LC-ωPBE-D3(BJ)/SMD//B3LYP-D4 with no outer waters gives the aqueous conversion of [Co(C2H3N3)(H2O)5]²⁺ (octahedral, quartet, ligand bound by 1 ring N, protonated at ring N) to [Co(C2H3N3)(H2O)4]²⁺ (trigonal bipyramidal, quartet, ligand bound by 1 ring N, protonated at ring N) (balanced by liquid water; ligand, in any protonation state: 1,2,4-triazole) (remark: not checked against measurements) a ΔG⦵ at 25 °C of 21.0 kJ mol⁻¹. RPBE//r2SCAN+rVV10 predicts that the etch step CF4(g) → CF3 (on 1 O and 1 Ti) + F (on 1 Ti) (CF4 breaking its C-F bond) on anatase TiO2(001) without adsorbates (in-plane supercell area: 1.28 nm2) (remark: not checked against measurements) has an initial-state adsorption energy E_ads (negative values indicate binding) of 0.27 eV and a reaction energy with the separated reactants as the zero of energy of -1.79 eV. DLPNO-CCSD(T)/CBS//B3LYP-D4 plus ωB97M-V/SMD solvation gives the process H2O2 + GeHF(GeH3)2 → H2O + GeF(OH)(GeH3)2 in the aqueous phase (1 M undissociated species in pure water, implicit solvent only) (remark: checked against only a few measurements) a free energy of reaction ΔGr (T = 25 °C) of -385.6 kJ mol⁻¹. transition-state theory on HSE06-D3(BJ)//r2SCAN+rVV10 gives the reaction PH2(tBu) → PH(tBu)* + H* (opening one of the surface's Si-O bonds; PH2(tBu) = (tert-butyl)phosphine) on dried a-SiO2 substrate with strained Si exposed at the surface and free OH at 1.4 groups/nm² (10 Pa gas pressure, 1.45 nm² cell) (remark: r2SCAN+rVV10 missed its lab check on sticking probabilities; one patch of a glass that a learned potential made; the slab has a lower form; with estimated vibrations) a log10(k/s⁻¹) from the adsorbed state at 250 °C of 2.4. HSE gives interstitial H near the Si3N4/Si(001) interface (z = 1.3 Å into a-Si3N4 (z = 0 at interface 2), nearest bonded atoms 1 N at q = +1 and 1 Si at q = -1) (remark: one site in one model; one charge is only metastable; a lower state of another sort isn't counted; the defect moves or rebonds away from this site; its depth differs with its charge; this method missed its lab check; includes rebonding) a configuration-coordinate difference ΔQ between the 0 and -1 charge states of 7.1 amu^½ Å. r2SCAN with semicore states predicts that an O atom (bonded to 4 In at 2.11 to 2.31 Å) in amorphous In-Ga-Zn oxide (In:Ga:Zn = 4:1:1) (defect-free, quenched sample 2) (remark: such values missed their lab check; a learned potential made the glass) has an electric quadrupole coupling constant C_Q of the O-17 nucleus of -2.28 MHz. r²SCAN predicts that the (321) twin boundary in C11b MoSi2 (remark: not checked against measurements) has a grain boundary formation energy of 1.586 J m⁻² and an excess volume per area, ΔV/A of 0.24 Å. PBEsol ΔSCF on r2SCAN geometries gives a V(O) center in sinoite (disilicon dinitride oxide) (charge -2, atom: O with 2 Si at 1.63 to 1.67 Å, 3.6 Å from the defect) (remark: such values missed their lab check; less sure, as charge may have moved towards the hole) an O 1s core-level shift relative to the perfect crystal of -1.97 eV. r²SCAN predicts that MoSi2-type Zr2Cu (structure optimized with r2SCAN) (remark: the lattice has imaginary phonons at 295 K in one or more functionals) has a specific Sharvin conductance, (001) plane of 0.358 ×10¹⁵ S/m², a specific Sharvin conductance, (100) plane of 0.513 ×10¹⁵ S/m², a specific Sharvin conductance, (110) plane of 0.496 ×10¹⁵ S/m², a specific Sharvin conductance, (101) plane of 0.504 ×10¹⁵ S/m² and a specific Sharvin conductance, (111) plane of 0.495 ×10¹⁵ S/m². PBEsol on HSE06 geometries predicts that Si on Hf's site in HfZrO4 (space group Pc) (polar orthorhombic phase, Hf and Zr in alternate (001) planes, charge +1, spin 1/2, about C1 symmetry, nucleus: O with 1 Si at 1.62 Å, 1 Zr at 2.33 Å and 1 Hf at 2.35 Å, 2.95 Å from the atom with the most spin) has a ¹⁷O hyperfine coupling (Axx + Ayy + Azz)/3 of -2.51 MHz, an anisotropic ¹⁷O hyperfine coupling constant b (A∥ = a + 2b) of -3.19 MHz, a CQ(¹⁷O) of -3.74 MHz and a spin density integrated over the atom's Voronoi cell of 0.019 electrons. PBEsol on HSE06 geometries gives a F(O) center in o-hafnium oxide (space group Pca2_1) (charge 0, spin 1/2, on the O site with 3 Hf at a mean 2.10 Å, about C1 symmetry, nucleus: Hf with 7 O at 2.06 to 2.22 Å, 3.38 Å from the atom with the most spin) (remark: this charge is never the stable one; the electron may be partly the host's own) a spin density integrated over the atom's Voronoi cell of 0.027 electrons. ωB97M-V//ωB97X-D3(BJ) predicts that gaseous MoCl(NMe2)⁺ (cation of: chloro(dimethylamido)molybdenum) has a ground-state multiplicity of 4. r2SCAN+rVV10 predicts that a surface O atom (bonded to 3 Al; accepting an H bond from O; 2.9 Å below the adsorbate-free surface's top heavy atom) beside reacted SiCl2 (turned into Cl2HOSi (with OH from the slab, on Al)) on OH-terminated amorphous Al2O3 (7.2 OH nm⁻²) (coverage = 0.90/nm2) (remark: one small patch, and a learned potential made the glass; the surface is metastable, as it has a lower form; other products may be lower) has a shortest O–Al bond of 1.78 Å, a longest O–Al bond length of 1.96 Å and a H···acceptor distance of the hydrogen bond accepted from O of 1.59 Å. DD-RSH-CAM predicts that interstitial Ti in CuAu-ordered GaAlAs2 (space group P-4m2) (an ordered alloy) (remark: a lower state may be missing; a less sure level; this method missed its lab check on levels) has an emission linewidth at room temperature for electron capture by the +2 charge state of 0.22 eV. DFT-LDA predicts that La-doped polar orthorhombic Hf0.5Zr0.5O2 (Pca2₁) with La on 6.25% of cation sites and charge-compensating vacancies on 1.56% of O sites ((111) film, 0% biaxial strain, Hf15Zr15La2O63 SQS cell, single domain, axis 1 = long axis, axis 3 ∥ P (fluorite reference)) (remark: not checked against measurements) has an elastic stiffness C11 of 380 GPa, an elastic stiffness C22 of 371 GPa, an elastic stiffness C33 of 365 GPa, an elastic stiffness C23 of 131 GPa, an elastic stiffness C13 of 127 GPa and an elastic stiffness C12 of 155 GPa. r2SCAN with half a core hole gives an O atom (neighbours Ga at 1.81 Å (which has 4 O), In at 2.01 Å (5 O), Zn at 2.07 Å (4 O)) in amorphous In-Ga-Zn oxide (In:Ga:Zn = 2:2:1) (defect-free, quenched sample 4, 1 eV broadening, energy scale calibrated to ZnO's measured peak) (remark: not checked against measurements; a learned potential made the glass) a σ_peak (O K-edge absorption, 1st of 2 peaks) of 0.96 Mb and a σ_peak (O K-edge, 2nd of 2 peaks) of 0.91 Mb. rev-vdW-DF2 predicts that H2/C54-TiSi2(111) (Si-terminated, Si precoverage 8.8 nm⁻²) (periodic surface cell of 1.36 square nanometres) has a net Bader charge of the adsorbate of -0.01 e, a Δφ on adsorption of -0.01 eV and a highest adsorbate normal-mode frequency (harmonic approximation) of 4271 cm-1. ωB97M-V//ωB97X-D3(BJ) gives the gas-phase reaction e + MoBr(CO)3 → CO⁺ + MoBr(CO)2 + 2e (remark: not checked against measurements; a ground state's spin is unsure) a thermochemical threshold at 0 K of 15.89 eV. harmonic transition-state theory on rev-vdW-DF2 predicts that the reaction AlClI* → AlCl* + I* on Al-terminated θ-CuAl2(001) (remark: this method missed its lab check on barriers; the saddle has no imaginary mode on a rigid slab) has a log10 of the rate constant of the forward reaction in s⁻¹ at 200 °C of 9.0, a log10 of the rate constant of the forward reaction in s⁻¹ at 300 °C of 9.6, a log10 of the rate constant of the forward reaction in s⁻¹ at 400 °C of 10.0 and a lg(k_rev/s⁻¹) at 300 °C, site-normalised, unit coverages of 10.9. HSE06 on r2SCAN+rVV10 geometries predicts that Ti-doped m-ZrO2 (P21/c), 6.25 cat% Ti (polar-phase (001) in-plane lattice, ε∥ = 0%, this phase in its lowest-energy epitaxial orientation, single quasirandom Zr30Ti2O64 supercell) (remark: not checked against measurements) has a total energy relative to the ferroelectric orthorhombic (Pca2_1) film of -52.4 meV per formula unit. harmonic transition-state theory on optB88-vdW//rev-vdW-DF2 gives the reaction Al(CH2CHCH2)Cl2* → Al(CH2CHCH2)Cl* + Cl* on Al/Rh-terminated RhAl(110) (remark: the same calculation in rev-vdW-DF2 missed its lab check on barriers) a log10 of the rate constant of the forward reaction in s⁻¹ at 200 °C of 11.7, a log10 of the rate constant of the forward reaction in s⁻¹ at 300 °C of 11.9, a log10 of the rate constant of the forward reaction in s⁻¹ at 400 °C of 12.1, a lg(k_rev/s⁻¹) at 300 °C, site-normalised, unit coverages of 10.7 and a log10 of the reactive sticking probability at 300 °C of 0.0. optB88-vdW//r2SCAN+rVV10 predicts that methoxo(methyl)bis(methylcyclopentadienyl)hafnium adsorbed on a full inhibitor layer of acetylacetone (enol) (bound by Hacac + NH2* → C5H7O2* + NH3; 3.4 per nm²) on a-Si3N4 with an areal density of 4.3 per nm² for NH2 and 4.3 per nm² for NH (1.16 nm² periodic slab model) (remark: not checked against measurements; one patch of a glass that a learned potential made; the slab has a lower form) has a molecular E_ads, negative for exothermic adsorption of -1.01 eV. r²SCAN gives an In atom (with a share of the trapped electrons; neighbours O at 2.18, 2.20, 2.28 and 2.43 Å; nearest metal Zn at 2.93 Å; 1.95 Å from the defect) at an O vacancy (charge 0; the missing O was bonded to 1 In and 3 Zn; nearest metals In at 1.9 Å, Zn at 2.0 Å, Zn at 2.5 Å, Zn at 2.6 Å and Zn at 3.3 Å) in amorphous In-Zn-O with In:Zn = 1:2 (remark: a learned potential made the glass; the structure isn't a minimum in HSE06; includes a lasting rearrangement of the glass) an increase in s-electron count within the atomic sphere relative to the same atom without the defect of 0.15. ωB97M(2) with measured sublimation enthalpies gives the reaction 2 Zn(C2H5)2(g) + MoO2F2(g) → Mo(s) + 2 Zn(C2H5)F(g) + C2H4(g) + 2 CO(g) + 3 H2(g) (remark: the same calculation in ωB97M-V missed its lab check) an enthalpy change of the reaction at 298 K of 2.47 eV. r2SCAN+rVV10 gives a 4-atom Ti cluster on TiN(111) terminated by a complete O layer at the positions of the next N layer (no reaction with the surface) (remark: this method missed its lab check; rests on an intact structure that is metastable against reacting with the surface; its magnetic state differs between methods; an idealized termination) an energy of the heaped or upright form less the flat-lying form of 0.89 eV. LAK on r2SCAN geometries predicts that a Zn atom (neighbours O at 2.01, 2.01, 2.02, 2.13 and 2.43 Å; nearest metal Ga at 3.01 Å; 2.42 Å from the defect) at interstitial H (charge +1; as a hydroxyl; nearest metals Zn at 2.4 Å, In at 2.6 Å, Ga at 2.6 Å, In at 2.7 Å and In at 2.8 Å) in a-In–Ga–Zn–O with cation ratio In:Ga:Zn = 10:1:1 (remark: such values missed their lab check; a learned potential made the glass) has a ⁶⁷Zn quadrupole coupling constant (C_Q) of 13.3 MHz and an EFG asymmetry parameter η of 0.69. rev-vdW-DF2//r2SCAN+rVV10 predicts that the reaction 1/2 F2(g) → F(surface) on initially bare RuAl(110), after adsorbing 16.0 F per nm² (1.00 nm² cell) (remark: r2SCAN+rVV10 missed its lab check; a rebuilt layer, which a real surface needn't reach; r2SCAN+rVV10's magnetism here may be an artefact) has a mean ΔE_rxn from zero up to this coverage of -4.03 eV and a mean reaction energy between 12.0 nm⁻² and this coverage of -3.90 eV. r²SCAN gives a Ga atom (bonded to 4 O; 3.27 Å from the defect) at an O vacancy holding two H (charge 0; as two H on metals; the missing O was bonded to 2 In and 1 Ga; nearest metals Ga at 1.8 Å, In at 2.1 Å, In at 2.4 Å, Ga at 3.4 Å and Zn at 3.5 Å) in amorphous In-Ga-Zn oxide (In:Ga:Zn = 3:1:2) (remark: such values missed their lab check; a learned potential made the glass) a ⁷¹Ga NMR quadrupolar coupling parameter C_Q of -17.4 MHz and an EFG asymmetry parameter η of 0.39. r2SCAN+rVV10 gives one Ar atom in a-GeS2 (most favorable site in one cell, center to nearest glass atom 3.35 Å before insertion, shortest contact after insertion 3.40 Å for Ar–S, no thermal motion) (remark: a learned potential made the glass) a Bader charge on Ar of -0.02 e, a maximum host-atom displacement of 0.10 Å and a strain energy of the glass network of 0.01 eV. r2SCAN+rVV10 gives wurtzite Al0.75Sc0.25N with O on 12.5% of the anion sites and compensating vacancies on 4.17% of the cation sites (stress-free, one quasi-random Al34Sc12N42O6 cell, uniform polarization reversal through the layered hexagonal structure) an average volume per cation in the transition-state structure of 21.35 Å³, a lattice parameter ratio c/a of the transition-state structure of 1.283 and a calculated electronic band gap (at the transition state) of 2.53 eV. r²SCAN gives an O atom (bonded to 1 In, 1 Ga and 1 Zn; to 1 In, 1 Ga and 2 Zn without the defect; 1.85 Å from the defect) at an O vacancy (charge +2; the missing O was bonded to 1 In and 3 Zn; nearest metals In at 2.2 Å, Zn at 2.3 Å, Zn at 2.4 Å, Zn at 2.5 Å and Ga at 3.6 Å) in amorphous InGaZnO4 of low density (5.24 g/cm³) (remark: not checked against measurements; a learned potential made the glass; includes a lasting rearrangement of the glass; without the cell's charged background, about 0.2 eV higher per unit of positive charge; with the core hole its sign may differ) an initial-state O 1s core-level binding energy shift relative to the O average in the defect-free film of 0.46 eV and a change in the atom's initial-state O 1s binding energy on introducing the defect of 0.32 eV. HSE predicts that a Sr(Ga) center in gallium arsenide (q = -1, with off-site relaxation of the strontium atom) (remark: from a small supercell, whose images affect the defect strongly) has a smallest eigenvalue of the on-site force-constant matrix of Sr of 5.1 eV/Å², an on-site force constant of Sr along the intermediate principal axis of 5.1 eV/Å² and a maximum principal value of the onsite force-constant tensor Φii of the strontium atom of 9.7 eV/Å².